Simulation summary

r2SCAN meta-GGA gives tetragonal LaF2 (lanthanum(II) fluoride) (space group I4/mmm) a ΔHf of -3.79 eV per atom.
r2SCAN meta-GGA gives tetragonal Ba8Mo8O23 (space group P4/mmm) (remark: the magnetic order is undecided) a net magnetization of 0.00 Bohr magnetons per atom.
r2SCAN meta-GGA predicts that a cubic VMo(211) slab (space group Pm-3m) has an E_vac − EF of 4.00 eV.
r²SCAN+rVV10 gives rhombohedral SO (sulphur monoxide) (space group R-3) a computed direct band gap of 1.74 eV.